[r2SCAN meta-GGA] LaMg11Al in C2/m, monoclinic: Drude plasma energy ħΩ_p = 4.22 eV, Fermi-surface rms average of v_F = 6.60 ×10⁵ m/s, ρ·λ = 19.8 ×10⁻¹⁶ Ω m², lowest plasma frequency ω_p = 3.58 eV, largest principal value of ω_p = 5.21 eV, product of bulk resistivity and mean free path (ρ_0λ) along the optimal axis = 13.8 ×10⁻¹⁶ Ω m²
[r2SCAN+rVV10] K3Sm2ErS6 in C2/m, monoclinic: 3p orbital population per K atom (occupied states) = 6.0, centre of gravity of the occupied K 3p states with respect to the top of the valence band = -12.68 eV, 5d orbital population per Sm atom (occupied states) = 1.8, 5d orbital population per Er atom (occupied states) = 1.8, 3p orbital population per S atom (occupied states) = 4.9, centre of gravity of the occupied S 3p states with respect to the top of the valence band = -1.39 eV